First-principles data

| formula | space group | system | theory | remark | result |
|---|---|---|---|---|---|
| gallium zinc oxide (amorphous, 1 Ga per 2 Zn) | - | O atom (bonded to 1 Ga and 2 Zn; 3.03 Å from the defect) at interstitial H (charge -1; as H on metal; nearest metals Ga at 1.6 Å, Ga at 2.4 Å, Zn at 3.0 Å, Zn at 3.2 Å and Zn at 3.3 Å) | DFT-r2SCAN | such values missed their lab check; a learned potential made the glass; usually not the lowest form at this charge; includes a lasting rearrangement of the glass | ¹⁷O NMR quadrupolar coupling parameter C_Q 4.55 MHz; EFG asymmetry parameter η 0.81 |
| HfZrO4 | Pc | Al on Hf's site next to Si on Hf's site, polar orthorhombic phase, Hf and Zr in alternate (001) planes, charge -1, C1 symmetry, local vibrational mode: the 2nd highest of 3, mainly a stretch of O-Si | HSE06 at r2SCAN's lattice | its lab check passed, but had no case like this | harmonic vibrational frequency 897 cm⁻¹ |
| indium zinc oxide (amorphous, 1 In per 2 Zn) | - | O atom (of those within 4 Å) whose 1s level changes most at an O vacancy (charge 0) | HSE06 on r2SCAN geometries | such values missed their lab check; a learned potential made the glass; some sites may ionize in a larger cell; some sites aren't minima in HSE06; some sites include a lasting rearrangement of the glass | 9-site mean of the magnitude of C_Q = eQV_zz/h for O-17 bound to 1 In and 3 Zn 2.10 MHz |
| H interstitial in an amorphous In-W mixed oxide (In:W = 14:1 by moles of metal) | - | 156-atom sample no. 3, Fermi level at the conduction band minimum, against ½H2 | HSE06 (relaxed in HSE06) | a learned potential made the glass; not checked against measurements | E_f at the most stable site (q = +1) -1.52 eV; minimum E_form over sites (q = -1, non-hydride structures omitted at q = -1) 0.91 eV; ΔE_f of OH adjacent to two trapped electrons at its lowest-energy site (q = -1) 0.33 eV |
| a shorted capacitor of wurtzite AlN (0001) between MoSi2(110) electrodes | - | 8 cation planes thick, tetragonal MoSi2 strained to fit the film, abrupt single-domain model, polarized from bottom to top, with one N vacancy in the outermost layer at the top interface, one per 75 Å², neutral cell | r2SCAN+rVV10 | not checked against measurements; an electrode reconstructed | d(vacancy–nearest N) after relaxation 2.95 angstrom; d(vacancy–nearest Mo) after relaxation 2.95 angstrom; d(vacancy–nearest Al) after relaxation 1.72 angstrom |
| zinc blende GaAs | #216 | silicon–sulfur complex (Si_As–S_As), charge 0, atom: S with 4 Ga at 2.46 to 2.54 Å, part of the defect | DFT-r2SCAN | - | ground-state Bader charge of S -0.87 e |
| Al(iPr-amd)Cl₂* → AlCl₂* + iPr-amd* on the Al-terminated NiAl(100) surface | - | iPr-amd: N,N'-diisopropylacetamidinate | rev-vdW-DF2 | this method missed its lab check; the barrier may be far too high, as the path may not begin at the reactant's lowest pose | activation energy (E_a) relative to the adsorbed reactant state 0.53 eV; transition-state energy referenced to the vapour-phase reactant -2.10 eV |
| C | Fd-3m | Mg on C's site next to Sn on C's site, charge +2, spin 1, about C3v symmetry, nucleus: C with 4 C at 1.53 to 1.55 Å, 2.37 Å from the atom with the most spin, mean of 3 alike | r2SCAN on HSE06 geometries | probably depends on the cell's size; in a test radical the isotropic part was over 25% off the all-electron value | A_iso(¹³C) 5.73 MHz; ¹³C anisotropic hyperfine parameter b (A∥ = a + 2b) 1.60 MHz |